Zr6MnSi2 in P31m, neutral Si vacancy, 27-atom cell, from the pure elements; r²SCAN; formation energy: 3.4 eV